DFT results

According to mTASK, Pb<sub>2</sub>ZrSnO<sub>7</sub> in C2, #5 has a hole effective mass (harmonic mean over directions) of 2.203 m0.

At the LDA level, Cd<sub>2</sub>MgSTe<sub>2</sub> in C2, #5 (remark: doubtful: the gap is so narrow that the bands may be inverted) shows a hole effective mass (harmonic mean over directions) of 0.304 m0.

At the PBEsol level, SnRaLiNaSe<sub>4</sub> in I-4, #82 shows a hole effective mass (harmonic mean over directions) of 1.176 m0, a Voigt–Reuss–Hill shear modulus of 14.68 GPa, a Hill Young's modulus E<sub>H</sub> of 38.09 GPa, a maximum phonon frequency at Γ (simulation cell) of 337.7 1/cm, an alloy formation enthalpy from the I-42m parent compounds Li<sub>2</sub>RaSnSe<sub>4</sub> and Na<sub>2</sub>RaSnSe<sub>4</sub> of -10.21 meV/atom and a ν<sub>VRH</sub> of 0.297.

According to r²SCAN, NbAlSn<sub>2</sub>O<sub>6</sub> in Pmm2, #25 (remark: doubtful) has a hole effective mass (harmonic mean over directions) of 0.487 m0.